## CaIr2Al9 (#191)
r²SCAN results
interband ε2 (0.5 eV): 6.9
interband ε2 (0.75 eV): 12
interband ε2 (1 eV): 18
interband ε2 (1.25 eV): 17
interband ε2 (1.5 eV): 19
interband ε2 (2 eV): 28

## PuPt5 (#216)
r²SCAN results
volume: 17.5 Å³ per atom

## Pd15PtBi4 (#123)
r²SCAN results
states at Fermi level with spin-orbit coupling: 0.47 per eV per atom

## YMo3B7 (#62)
r²SCAN results
bulk modulus: 264 GPa

## CaNi3ZnAl (#10)
r²SCAN results
colour CIELAB (L*): 81
colour CIELAB (a*): -1
colour CIELAB (b*): 4
colour CIELAB (C*): 4

## Y5ZrRu6 (#71)
r²SCAN results
resistivity times mean free path along worst axis: 11.3 ×10⁻¹⁶ Ω m²

## ScPd2Sb (#139)
r²SCAN results
interband ε2 (0.5 eV): 25
interband ε2 (0.75 eV): 26
interband ε2 (1 eV): 25
interband ε2 (1.25 eV): 25
interband ε2 (1.5 eV): 32
interband ε2 (2 eV): 24

## In6SnBi4 (#187)
r²SCAN+rVV10 results
permittivity at 633 nm (ε1): -22
permittivity at 633 nm (ε2): 25